Q: What does RPBE//rev-vdW-DF2 give for Ru(PF3) adsorbed on the Ru(0001) surface precovered with 5.9 × 10^14 CO/cm² (surface cell area 1.02 nm²) (remark: the same calculation in rev-vdW-DF2 missed its lab check on clean surfaces)?
A: The reaction energy to form it from solid ruthenium and gaseous HF, PH3 and H2 is -0.23 eV.

Q: What does RPBE//rev-vdW-DF2 give for CCHCHCHC adsorbed on Mo(110) (remark: the same calculation in rev-vdW-DF2 missed its lab check)?
A: The ΔE_form (ref. CH4(g) and H2(g)) is 5.27 eV.

Task: estimate the DD-PBE0 result for F at an interstitial site in low-density amorphous InGaZnO4, ρ = 4.75 g cm⁻³ (site of a twofold-coordinated fluoride anion at charge -1, F–Zn and F–In distances of 2.02 and 2.17 Å respectively, Fermi energy at the conduction band edge, with respect to ½F2) (remark: a learned potential made the glass; not checked against measurements; one site in one model).
Answer: defect formation energy E^f[X^q] for q = -1 -4.37 eV